Calculated properties

When Sc3Ti3FeBiSb (P-6) is calculated with PBEsol, the E_mix (ref. Sc3Ti3FeBi2 and Sc3Ti3FeSb2, both P-62m) is 1.025 meV atom⁻¹.